Computed values

Calculations on CuGaGe3 (P3121) with HSE (remark: doubtful: it includes the strain energy of another functional's geometry) yield a ΔH_mix relative to CuGe4 (P3121) and CuGa4 (P3121) of -6.089 meV/atom.